formula & space group & system & functional & remark & result & observed \\
\hline
platinum gallium silicide PtGaSi & P4/nmm & (101) slab, 10.1 Å thin film & HSE06 & - & work function 4.84 eV & - \\
Ni3Cu & Imm2 & (100) surface, 6.1 Å film & HSE06 & doubtful & work function 4.17 eV & - \\
FeCoNiAl & F-43m & Ir substituting for Co, 1 in 8 & MGGAC & - & density of states within about 0.4 eV of the Fermi level 0.622 states/eV per atom; spin polarisation near the Fermi level -59.13 %; net spin moment of the cell 42.66 μB; largest spin moment on one atom 3.216 μB & - \\
TiTa$_{2}$Mo intermetallic & Immm & (010) slab, 6.9 Å thin film & PBEsol & - & theoretical band gap 0.00 eV & - \\
lanthanum platinum copper germanide La$_{2}$PtCuGe$_{4}$ & C2 & K$_{\mathrm{La}}$ (next to 4 Cu, 10 Ge and 1 Pt), substitution level 1/8 & SOGGA & - & density of states within about 0.4 eV of the Fermi level 0.369 states/eV per atom & - \\
PtAgF6 & P-31c & - & PET-MAD-S 1.6 (machine-learned potential) & - & elastic constant C11 50.85 GPa; elastic constant C12 24.99 GPa; elastic constant C13 27.88 GPa; elastic constant C33 52.19 GPa; elastic constant C44 -0.63 GPa & - \\
ordered AgGaSe$_{0.5}$Te$_{1.5}$ & C2 & - & MACE-MPA-0 (machine-learned potential) & - & volume 30.2 Å³/atom & - \\
rubidium cobalt oxide RbCo$_{3}$O$_{6}$ & C2/m & (010) slab, 16.8 Å thin film & PBEsol & - & work function 5.46 eV & - \\
magnesium iron carbide MgFe$_{3}$C & R$\bar{3}$m & O$_{\mathrm{C}}$, substitution level 1/7 & PBEsol & - & density of states within about 0.4 eV of the Fermi level 0.905 states/eV per atom; spin polarisation near the Fermi level -38.28 %; net spin moment of the cell 29.48 μB; largest spin moment on one atom 1.492 μB & - \\
Ti$_{2}$Co intermetallic & I4/mmm & - & PBEsol & doubtful: it relaxed to a cell whose proportions differ from the given one's by over 8% & net moment 0.07 μB/atom & - \\
Sc$_{4}$GeC$_{2}$Bi & P$\bar{6}$m2 & - & PBEsol & - & density of states within about 0.4 eV of the Fermi level 0.306 states/eV per atom & - \\
Zr$_{3}$AlC$_{2}$ MAX phase & P6$_{3}$/mmc & - & r2SCAN & - & lattice constant a 3.336 Å; lattice constant c 19.93 Å & a = 3.333, c = 19.951 Å \\
CaPt$_{2}$ intermetallic & P6$_{3}$/mmc & (10$\bar{1}$0) slab, 4.6 Å thin film & HSE06 & - & density of states within about 0.2 eV of the Fermi level 0.403 states/eV per atom & - \\
La2CuSi2 & C2/m & Sn substituting for Si (3-fold site), 1 in 12 & PBEsol & - & density of states within about 0.4 eV of the Fermi level 0.622 states/eV per atom & - \\
TiTa$_{4}$Nb$_{5}$ intermetallic & P4/mmm & - & PBEsol & - & density of states within about 0.2 eV of the Fermi level 1.599 states/eV per atom & - \\
Fe$_{2}$Co$_{2}$Pd intermetallic & I4/mmm & (101) slab, 10.9 Å thin film & PBEsol & - & mean distance to the nearest neighbour 2.384 Å; distance between the film's outermost nuclei 9.912 Å; shortest distance between two atoms 2.310 Å & - \\
BaBePH(11$\bar{2}$0) & P3m1 & 6.0 Å thin film & PBEsol & - & surface energy 0.70 J/m2 & - \\
SiC & P3m1 & W substituting for Si (site 1 of 5), 1 in 20 & PBEsol & doubtful: the moment doesn't fit the electron count, so bands are partly filled on this k-mesh & net spin moment of the cell 1.121 μB; largest spin moment on one atom 0.729 μB & - \\
Sc$_{5}$Co$_{2}$Au intermetallic & Fmmm & Cu$_{\mathrm{Au}}$, substitution level 1/4 & HSE06 & doubtful: this method may have relaxed the cell to another structure than the given one & density of states within about 0.4 eV of the Fermi level 0.673 states/eV per atom & - \\
zirconium titanium tin sulfide ZrTiSnS$_{6}$ & - & atomically thin sheet & r2SCAN & - & electron affinity 5.96 eV & - \\
Pt$_{2}$CuGa intermetallic & I4/mmm & - & PET-MAD-S 1.6 (machine-learned potential) & - & lowest optical phonon at the zone centre (negative if imaginary) 78.47 cm⁻¹ & - \\
Sr2CaRuO6 & Fm-3m & - & SevenNet-0 (machine-learned potential) & not the ground state & bulk modulus 115 GPa & - \\
ordered W$_{0.5}$Mo$_{4.5}$Ge$_{3}$ & C2 & Nb$_{\mathrm{Mo}}$ (6-fold site), substitution level 1/18 & HSEsol & - & density of states within about 0.4 eV of the Fermi level 0.450 states/eV per atom & - \\
copper nickel oxide CuNiO$_{2}$ & - & (100)-oriented film, film thickness ~7 Å, plane indexed on the ordered lattice, Na replacing the outermost Cu atoms & BEEF-vdW & - & work function 4.94 eV & - \\